At the HSE06 on r2SCAN geometries level, an O atom (bonded to 1 In, 1 Ga and 1 Zn; 2.66 Å from the defect) at interstitial H (charge +1; as a hydroxyl; nearest metals Zn at 2.3 Å, In at 2.5 Å, Zn at 2.8 Å, In at 2.9 Å and Zn at 3.1 Å) in amorphous InGaZnO4 generated with a cooling rate of 270 K/ps (remark: such values missed their lab check; a learned potential made the glass) shows a ¹⁷O quadrupole coupling constant (C_Q) of 5.64 MHz.